With r2SCAN+rVV10, we obtain for Fm-3m Pt(100) on Pnma CsPbBr3(010), fit 2 (remark: this method failed a lab check: work of separation) a work of separation per unit area of 1.14 J/m^2.